Calculated properties

compound	space group	method	formation energy per atom [eV/atom]
BaCdOS	Cmcm	DFT-HSE06	-1.7
GaTa4Te6Se2	Imm2	r²SCAN+rVV10	-0.6
Hg2Mo2O7	P-1	DFT-r2SCAN	-1.6
Ca2ScO3	Immm	vdW-DF-cx	-3.1
Tb4Se5	I4/m	r²SCAN+rVV10	-2.2
Y3Ni3Sb4	I-43d	DFT-PBEsol	-0.9
Cu2Al3	P-3m1	DFT-r2SCAN	-0.2
KAuSn	Pnma	DFT-r2SCAN	-0.4
Ti3SnO	Cmcm	DFT-r2SCAN	-1.3
SrRuO4	I4_1/a	DFT-r2SCAN	-1.8
LaSc(BO3)2	R-3	DFT-HSE06	-3.2
TlRhTe2	R-3m	r²SCAN+rVV10	-0.4
CaB2C6	P6/mmm	rev-vdW-DF2	-0.2
MgZn2Te3	Cmc21	r²SCAN+rVV10	-0.7
SrNi2Si2N	I4/mmm	DFT-r2SCAN	-0.8
AgIn3As2Te2	Fmm2	r²SCANh	-0.4